DFT results

We ran DFT-PBE on a (100)-oriented surface of tetragonal LuCoMnSi2 (space group I-4m2, No. 119) (film thickness 3.9 Å) and found that its mean NN distance is 2.414 Å, its film thickness t from the outermost nuclear positions is 3.200 Å and its min. internuclear distance is 2.250 Å.